Computed values

formula  symmetry  case  functional  remark  result
reaction Ru(cymene)(chd)* + O* → Ru(cyclo[CH2CHCHCHCHCH])(cymene)* + OH* on Ru(10-15) precovered with 5.9 O per nm²  -  1.69 nm² cell, chd: 1,3-cyclohexadiene, cymene: p-cymene  rev-vdW-DF2  this method missed its lab check on clean surfaces' barriers; the layer rearranges into a higher form than its reference, and a lower one may exist; an adsorbate's ring lies on the surface, and has nearly left its metal; an adsorbed state may be short-lived; it may split as it lands; the barrier may be far too high, as the path may not begin at the reactant's lowest pose; the search may have missed a lower arrangement of the layer  activation barrier with respect to the separately adsorbed reactants 1.53 eV
RuSi (ruthenium monosilicide)  Pm-3m  vacancy-assisted K migration, on the Ru sublattice, in a pair with one Ru vacancy  optB86b-vdW on r2SCAN geometries  not checked against measurements; an upper bound; activation energies built on it missed their lab check  barrier to long-range 3D migration 3.11 eV; highest saddle-point energy for solute jumps, relative to the most stable solute–vacancy pair 0.17 eV
rutile SnO2  P42/mnm  Sb on Sn's site next to a vacancy of Sn, charge -2, spin 1/2, about C1 symmetry  HSE06  not fully relaxed  total spin-up minus spin-down population of the O atoms 1.01 electrons; total spin-up minus spin-down population of the Sb atoms 0.00 electrons; total spin-up minus spin-down population of the Sn atoms -0.01 electrons
Al0.25Ga0.75N/GaN(0001) with the Al0.25Ga0.75N coherently strained to the substrate  -  Ga atom (bonded to 3 N at 1.97 to 2.10 Å and 1 Ga at 2.67 Å; 1.8 Å from the defect's centre; 6.4 Å into the GaN from the interface at the Ga face (0001) of GaN) at an N vacancy (charge -1; 6.2 Å into the GaN from the interface at the N face (000-1) of GaN) in a stack  r2SCAN ΔSCF on HSE06 geometries  atoms' shifts narrowly missed their lab check; one small model of the interface; the alloy is an ordered stand-in  Ga 2p core-level shift (CLS) from the mean binding energy inside the GaN in the absence of the defect -0.84 eV
GeSe2 in non-crystalline form  -  reaction Ge-Se + H2O → Ge-OH + H-Se of one molecule with one Ge-Se bond, for one representative 2.36 Å Ge–Se bond, attacked Ge coordinated by 4 Se, leaving Se by 2 Ge, Ge–Se–Ge angle 95°  rev-vdW-DF2 on r2SCAN+rVV10 geometries  the same calculation in r2SCAN+rVV10 missed its lab check on reaction energies; a learned potential made the glass; other bonds change too  overall reaction energy from the free gas molecule and guest-free glass to the product (negative if downhill) 0.31 eV
Pca2₁ HfO2 with 6.25% Mg on cation sites, compensated by vacancies on 3.12% of O sites  -  (001) layer biaxially strained by -2%, one Hf30Mg2O62 quasirandom cell, no configurational averaging  LDA  not checked against measurements  cell length a 5.052 angstrom; b-axis lattice parameter 4.882 angstrom; c lattice parameter 5.082 angstrom
Mn-substituted SiGe (F-43m, 3.12% Mn occupancy on the Ge site, 7.3×10²⁰ cm⁻³)  -  ordered-alloy model without spin-orbit coupling, periodic arrangement of neutral dopant atoms, undoped bulk r2SCAN cell dimensions  HSE06 on r2SCAN geometries  not checked against measurements  Ec(L) − E_CBM in the undoped host 0.427 eV; shift of the L-point conduction band valley relative to EC after doping 0.045 eV
(0001)-oriented wurtzite Zn0.67Mg0.33O between short-circuited tantalum-terminated TaC(111) electrodes  -  thickness: 8 cation planes, alloy ordering: zigzag chains of the minority cation, electrodes: B1 TaC strained to the film, domain state: single  LDA on r2SCAN+rVV10 geometries  the same calculation in HSE06 missed its lab check; an interface reacted; a band edge is near the Fermi level in r2SCAN+rVV10, so carriers may spill into the film  n-type Schottky barrier with polarisation pointing away from the interface -0.23 eV; electron Schottky barrier height with polarization pointing toward the interface -0.45 eV; φBp at the interface where P points from the electrode into the film 1.90 eV; Schottky barrier for holes ΦBp (P toward the contact) 2.12 eV
the reaction Si3H8* → SiH3SiH2SiH2* + H* on Si-terminated tetragonal WSi2(112) precovered with 8.0 Cl per nm²  -  1.24 nm² cell  harmonic transition-state theory on optB88-vdW//rev-vdW-DF2  the same calculation in rev-vdW-DF2 missed its lab check on clean surfaces' barriers; the layer has a lower arrangement that the search missed; the surface itself rearranges; counts from the reactant's rearranged layer; the top may be too high, as its layer is in a higher form than the reactant's; may include a further rebuilding of the surface; any barrier to entering the layer is left out  log10 of the probability of reaction per impinging gas molecule at 300 °C, provided the layer does not block it -8.8
amorphous InZnO_x (In/Zn = 2/1)  -  O atom (bonded to 1 In and 3 Zn; 2.81 Å from the defect) at an O vacancy holding two H (charge +2; as one H on metal and a hydroxyl; the missing O was bonded to 1 In and 2 Zn; nearest metals Zn at 1.7 Å, In at 2.1 Å, Zn at 2.5 Å, In at 3.4 Å and In at 3.5 Å)  HSE06 on r2SCAN geometries  such values missed their lab check; a learned potential made the glass  ¹⁷O quadrupole coupling constant (C_Q) 3.69 MHz
a 2-atom Ru cluster on bare Si(100), with buckled dimers (p(2×2))  -  lowest form found, including any reaction with the surface  HSE06+D3(BJ)//r2SCAN+rVV10  the same calculation in r2SCAN+rVV10 missed its lab check; an atom lies within the surface; the lowest form lies wholly beneath the top layer; it reacts with the surface, and a lower structure may well be missing  island binding energy per atom with respect to well-separated adatoms (> 0 if bound) -0.53 eV; per-atom atomisation energy of the adsorbed cluster into gas-phase atoms, leaving the clean slab 6.05 eV
a-InGaZnO4 cooled at a rate of 3 × 10¹² K/s  -  H atom (of a hydroxyl; nearest O at 0.982 and 1.82 Å; its O has Ga at 1.95 Å (which has 5 O), In at 2.12 Å (6 O)) at interstitial H (charge +1; as a hydroxyl; nearest metals Ga at 2.3 Å, Ga at 2.6 Å, In at 2.8 Å, Zn at 2.9 Å and In at 3.0 Å)  LAK on r2SCAN geometries  such values missed their lab check, which had only other elements; a learned potential made the glass; includes a lasting rearrangement of the glass  nuclear quadrupole coupling constant C_Q of ²H 0.241 MHz; asymmetry ηQ of the quadrupole coupling tensor 0.04